DFT results

Crystal & Symmetry & Method & Remark & Energy of mixing ΔE$_{mix}$ (reference states: TiPtGe and TiNiGe, both in space group F$\bar{4}$3m) [meV/atom] \\
\hline
tetragonal PtNiTi$_2$Ge$_2$ & P$\bar{4}$m2 & LC-ωPBE & doubtful: it includes the strain energy of another functional's geometry & 31.87 \\